Calculated properties

At the r2SCAN+rVV10 level, an Al atom (bonded to 2 C and Cl, and to 3 O of the surface) of intact adsorbed AlMe2Cl on clean α-Al2O3(0001) (adsorbate coverage of 0.73 per nm²) shows a shortest Al–C bond length of 2.18 Å, a maximum bond distance r_max(Al–C) of 2.22 Å, an Al–Cl bond length of 2.46 Å, a smallest r(Al–O) to a substrate atom of 1.86 Å, a longest adsorbate–surface Al–O bond of 1.94 Å and a height z (z = 0 at the top heavy atom of the adsorbate-free surface) of 1.1 Å.
According to r2SCAN+rVV10, an Al atom (in C2H6Al; bonded to 2 C, and to 2 Si of the surface) of reacted AlMe3 (split into C2H6Al (on Si) and CH3 (on Si)) on clean (100) surface of silicon with p(2×2) ordering of buckled dimers (adsorbate coverage of 0.85 per nm²) (remark: other products may be lower) has a shortest Al–C bond length of 1.96 Å, a maximum bond distance r_max(Al–C) of 1.97 Å, a smallest r(Al–Si) to a substrate atom of 2.58 Å, a longest adsorbate–surface Al–Si bond of 2.69 Å and a height z (z = 0 at the top heavy atom of the adsorbate-free surface) of 1.7 Å.
According to r2SCAN+rVV10, an Al atom (bonded to 3 C, and to N of the surface) of intact adsorbed AlEt3 on amorphous Si3N4 surface with 4.3 NH2 and 4.3 NH groups per nm² (adsorbate coverage of 0.86 per nm²) (remark: one small patch, and a learned potential made the glass; the surface is metastable, as it has a lower form) has a shortest Al–C bond length of 1.99 Å, a maximum bond distance r_max(Al–C) of 2.01 Å, an adsorbate–substrate bond distance d(Al–N) of 2.01 Å and a height z (z = 0 at the top heavy atom of the adsorbate-free surface) of 0.9 Å.